DFT results

We ran r2SCAN (VASP, unrelaxed) on B substituting for Si in plane 2 (site 5, 4 Si neighbors) at the a-Ti0.50Si0.50/Si interface, wide sample 6 and found that its segregation energy relative to the bulk is -0.63 eV and its ΔΦ_Bn is 0.153 eV.
We ran r2SCAN (VASP, relaxed, k points: 3, spin orbit: False) on Sb for Ge in plane 4 (site 6, with 2 Ge and 2 Si as neighbours) at a contact of amorphous Ti0.50(Si,Ge)0.50 on Si0.5Ge0.5, wide sample 6 and found that its segregation energy relative to the bulk is -0.72 eV, its ΔΦ_Bn is -0.428 eV and its ΔV on dopant incorporation is 8.74 Å³.
When substitutional Al on Si site 7 (7 Ti and 3 Si neighbors) in the film of the amorphous Ti0.50Si0.50/Si contact (sample 6) is calculated with HSE06 + SOC, the segregation energy relative to the bulk is -1.23 eV and the ΔΦ_Bn is 0.000 eV.
When sample 14 of the contact of amorphous Ti0.50Si0.50 on silicon with Si replaced by As at plane 3, site 4 (4 Si neighbours) is calculated with HSE06 + SOC, the segregation energy relative to the bulk is -0.91 eV and the ΔΦ_Bn is -0.085 eV.
When Se for Si in plane 1 (site 3, with 6 Ti and 2 Si as neighbours) at a contact of amorphous Ti0.50Si0.50 on Si, sample 11 is calculated with r2SCAN (VASP, unrelaxed, k points: 4), the segregation energy relative to the bulk is -1.88 eV and the ΔΦ_Bn is -0.032 eV.
We ran HSE06 + SOC on S for Ge in the film (site 6, with 7 Ti and 2 Si as neighbours) at a contact of amorphous Ti0.62(Si,Ge)0.38 on Si0.5Ge0.5, sample 4 and found that its segregation energy relative to the bulk is -2.95 eV and its ΔΦ_Bn is -0.028 eV.
We ran r2SCAN (VASP, relaxed, k points: 4, spin orbit: False) on Sn substituting for Si in atomic plane 2 of the interface between amorphous Ti0.50(Si,Ge)0.50 and Si0.5Ge0.5 (site 1, coordinated by 1 Ge and 3 Si, sample 13) and found that its segregation energy relative to the bulk is 0.08 eV, its ΔΦ_Bn is 0.000 eV and its ΔV on dopant incorporation is 7.63 Å³.
When In for Si in plane 2 (site 2, with 4 Si as neighbours) at a contact of amorphous Ti0.33Si0.67 on Si, sample 4 is calculated with r2SCAN (our DFT code, on VASP's structure), the segregation energy relative to the bulk is -0.69 eV and the ΔΦ_Bn is 0.286 eV.
When substitutional Ga on Si site 5 (6 Ti and 3 Si neighbors) in the film of the amorphous Ti0.50Si0.50/Si contact (sample 2) is calculated with r2SCAN (VASP, unrelaxed, cutoff ev: 450, datasets: semicore, k points: 2), the segregation energy relative to the bulk is -0.25 eV and the ΔΦ_Bn is 0.013 eV.
We ran r2SCAN (our DFT code, unrelaxed, k points: 2, spin orbit: False) on sample 14 of the contact of amorphous Ti0.50Si0.50 on silicon with Si replaced by Sn at plane 4, site 1 (4 Si neighbours) and found that its segregation energy relative to the bulk is -0.04 eV and its ΔΦ_Bn is -0.009 eV.
When substitutional P on Si site 3 (1 Ti, 2 Ge and 2 Si neighbors) in plane 2 of the amorphous Ti0.62(Si,Ge)0.38/Si0.5Ge0.5 interface (sample 2) is calculated with HSE06 (VASP, unrelaxed, k points: 2), the segregation energy relative to the bulk is -0.55 eV and the ΔΦ_Bn is -0.260 eV.
When sample 1 of silicon contacted by amorphous Mo0.33Si0.67 with the Si atom at site 2 of plane 1 (adjacent to 2 Mo and 3 Si) replaced by As is calculated with r2SCAN (VASP, unrelaxed), the segregation energy relative to the bulk is -0.28 eV and the ΔΦ_Bn is -0.065 eV.